First-principles data

* tetragonal ZrTaSi (P4/nmm, no. 129): TPSS (remark: doubtful) density of states within about 0.2 eV of the Fermi level 0.389 states/eV per atom
* orthorhombic TiW (Amm2, no. 38): HSEsol density of states within about 0.2 eV of the Fermi level 0.697 states/eV per atom
* orthorhombic Ta₄CuIrAl₄ (Amm2, no. 38): r2SCAN+rVV10 density of states within about 0.2 eV of the Fermi level 0.484 states/eV per atom
* tetragonal Au₄TeSe₅ (I4/m, no. 87), at the lattice parameters of Ag₄TeSe₅: GGA-PBEsol density of states within about 0.2 eV of the Fermi level 0.429 states/eV per atom
* monoclinic Y₄CNS₂ (P2/m, no. 10): HISS density of states within about 0.2 eV of the Fermi level 0.186 states/eV per atom
* tetragonal TiPtCu₂ (P4/mmm, no. 123), at the lattice parameters of HfPtCu₂: OFR2 density of states within about 0.2 eV of the Fermi level 0.974 states/eV per atom, mean Fermi velocity 3.099 10⁵ m/s, spin polarisation near the Fermi level 19.34 %, largest spin moment on one atom 0.679 μB
* orthorhombic TaZr₂TiN₂ (Amm2, no. 38): r²SCAN density of states within about 0.2 eV of the Fermi level 0.427 states/eV per atom, Drude plasma energy (mean over directions) 3.627 eV, resistivity times mean free path, ρλ (mean over directions) 16.51 10⁻¹⁶ Ω m²
* CsCl-type CoFe, +2.4% biaxial (110) strain at constant perpendicular cell length: r²SCAN density of states within about 0.2 eV of the Fermi level 0.299 states/eV per atom, mean Fermi velocity 7.225 10⁵ m/s, spin polarisation near the Fermi level -11.34 %, largest spin moment on one atom 3.148 μB, energy relative to the unstrained cell 18.35 meV/atom, mean in-plane stress, positive in tension 10.29 GPa [experiment: unstrained Fe0.5Co0.5 (B2, Pm-3m): ordered moment 3 μB (for Fe, ordered alloy, approximate value, polarised neutron diffraction)]
* monoclinic Sc₄PAsBi₂ (P2/m, no. 10): HSE06 density of states within about 0.2 eV of the Fermi level 0.150 states/eV per atom
* SrCaZnGa (F-43m), on the lattice of SrCaMgGa: OFR2 density of states within about 0.2 eV of the Fermi level 0.644 states/eV per atom
* BaPdAs (P-6m2): r2SCAN-L density of states within about 0.2 eV of the Fermi level 0.657 states/eV per atom, mean Fermi velocity 4.254 10⁵ m/s
* cubic BaSrNb₂O₆ (Fm3̄m, no. 225), at 2.5 GPa: r2SCAN+rVV10 density of states within about 0.2 eV of the Fermi level 0.237 states/eV per atom
* orthorhombic SrSbAs (Cmcm, no. 63): MS-B86bl (remark: doubtful) density of states within about 0.2 eV of the Fermi level 0.275 states/eV per atom
* Ti2Ru (P4/mmm): LDA density of states within about 0.2 eV of the Fermi level 0.913 states/eV per atom
* trigonal Al₂B (P3̄m1, no. 164), at the lattice parameters of Al₂C: HSE06+D3(BJ) density of states within about 0.2 eV of the Fermi level 0.293 states/eV per atom, mean Fermi velocity 10.08 10⁵ m/s
* hexagonal TiIrSi (P6̄2m, no. 189): r2SCAN+rVV10 density of states within about 0.2 eV of the Fermi level 0.570 states/eV per atom
* tetragonal Ni₂CuSn (I4/mmm, no. 139): GGA-PBEsol density of states within about 0.2 eV of the Fermi level 0.565 states/eV per atom, mean Fermi velocity 5.198 10⁵ m/s, shear modulus (Hill average) 53.36 GPa, Young's modulus (Hill average) 145.2 GPa, elastic constant C11 236.4 GPa, elastic constant C12 118.6 GPa
* Ba2GaAl (R3m): LDA (VWN) (remark: doubtful) density of states within about 0.2 eV of the Fermi level 0.711 states/eV per atom, mean Fermi velocity 2.401 10⁵ m/s
* tetragonal Fe₃GaAl₂ (P4/mmm, no. 123), -1.2% equibiaxial strain in (001): HSE06 density of states within about 0.2 eV of the Fermi level 0.295 states/eV per atom, spin polarisation near the Fermi level -45.39 %, largest spin moment on one atom 2.745 μB, energy relative to the unstrained cell 53.62 meV/atom, mean in-plane stress, positive in tension -12.83 GPa
* tetragonal Rh₄Ni (I4/m, no. 87): LDA (VWN) density of states within about 0.2 eV of the Fermi level 1.523 states/eV per atom
* MgHfCu4 (F-43m): optPBE-vdW density of states within about 0.2 eV of the Fermi level 0.373 states/eV per atom, shear modulus (Hill average) 54.83 GPa, Young's modulus (Hill average) 142.0 GPa, elastic constant C11 172.9 GPa, elastic constant C12 86.93 GPa, elastic constant C44 64.50 GPa
* tetragonal CaMgIn (P4/nmm, no. 129), at 2 GPa: GGA-PBEsol (remark: doubtful) density of states within about 0.2 eV of the Fermi level 0.393 states/eV per atom
* cubic Cd₂Si (Fm3̄m, no. 225): r²SCAN density of states within about 0.2 eV of the Fermi level 0.192 states/eV per atom, mean Fermi velocity 9.207 10⁵ m/s
* cubic TiMo₃ (Fm3̄m, no. 225): r²SCAN density of states within about 0.2 eV of the Fermi level 0.782 states/eV per atom, mean Fermi velocity 5.700 10⁵ m/s, Drude plasma energy (mean over directions) 7.435 eV, resistivity times mean free path, ρλ (mean over directions) 6.432 10⁻¹⁶ Ω m²
* Ba3Si5 (P-62m): mBEEF density of states within about 0.2 eV of the Fermi level 0.289 states/eV per atom
* trigonal ZrSn₂Te₆ (P3̄1m, no. 162): BEEF-vdW (remark: doubtful: it relaxed to a cell whose proportions differ from the given one's by over 8%) density of states within about 0.2 eV of the Fermi level 0.996 states/eV per atom
* AlB2-type vanadium diboride: HSE06 density of states within about 0.2 eV of the Fermi level 0.302 states/eV per atom, mean Fermi velocity 6.214 10⁵ m/s
* rhombohedral Hf₃Te₅Se (R3, no. 146), at the lattice parameters of Ti₃Te₅Se: rev-vdW-DF2 density of states within about 0.2 eV of the Fermi level 0.324 states/eV per atom
* trigonal Ta₂CB (P3̄m1, no. 164): LDA density of states within about 0.2 eV of the Fermi level 0.528 states/eV per atom
* rhombohedral Hf₂VC₂ (R3̄m, no. 166): r2SCAN+D3(BJ) density of states within about 0.2 eV of the Fermi level 0.632 states/eV per atom
* tetragonal Ir₂CuZn (P4mm, no. 99): r2SCAN+rVV10 density of states within about 0.2 eV of the Fermi level 0.681 states/eV per atom, mean Fermi velocity 3.807 10⁵ m/s
* rhombohedral CrB₂ (chromium diboride) (R3̄m, no. 166): LDA (VWN) density of states within about 0.2 eV of the Fermi level 0.415 states/eV per atom